DFT results

compound & method & VBO (Sr3P2O8 relative to GaPO4) [eV] & CBO (Sr3P2O8 relative to GaPO4) [eV] \\
\hline
rhombohedral Sr3P2O8(0001)/trigonal GaPO4(0001) junction & r²SCAN+rVV10 with HSE06 band edges & 0.433 & 1.25 \\